With r2SCAN+rVV10, we obtain for an unsupported 6-cation-layer ZrO₂ (110) slab cleaved from the tetragonal P42/nmc phase (3.6 × 3.6 × 5.2 Å cell setting, each surface with 1 × (2 N in place of 3 O) per 26 Å² cell) (remark: not checked against measurements; it may have no barrier to the lower form; only metastable) an average surface M–N_4c bond length of 2.21 Å, an average Bader charge on surface N atoms bonded to 4 cations of -1.72 e, an average surface M–O_2c bond length of 2.03 Å and an average Bader charge on surface O atoms bonded to 2 cations of -1.29 e. Calculations on a free-standing 6-cation-layer (100) slab of body-centred tetragonal P42/mnm AlN (2 H₂O adsorbed per side per 33 Å², (2×1) surface unit cell, indices of the 5.3 × 5.3 × 3.1 Å bulk cell) with r2SCAN+rVV10 (remark: not checked against measurements) yield an average surface M–N_4c bond length of 1.90 Å, a mean cation–NH₂ bond distance for 1-fold coordinated NH₂ at the surface of 1.79 Å and an average surface M–O_3c bond length of 1.84 Å.